DFT results

Formula & Symmetry & System & Theory & Remark & Result \\
\hline
double perovskite MgLa2GeO6 & - & Cr_Ge center, site fraction 1/4 & HSE & doubtful & theoretical widest gap near the Fermi level 2.717 eV \\
Cd5ZnS3Te3 & Cm & - & DD-r2SCANH & - & theoretical widest gap near the Fermi level 1.953 eV; theoretical gap between filled and empty levels 1.953 eV \\